compound	system	method	remark	A_iso(¹⁷⁷Hf) [MHz]	¹⁷⁷Hf dipolar HFC A_dip (A∥ = A_iso + 2A_dip) [MHz]
monoclinic HfO2	(Ta_Hf–Ca_Hf) defect complex, charge -2, spin 1/2, about C1 symmetry, nucleus: Hf with 7 O at 2.04 to 2.24 Å, 3.58 Å from the atom with the most spin	DD-PBE0 on HSE06 geometries	hardly checked against measurements for such a metal; the isotropic part lacks core polarization	5.79	-0.24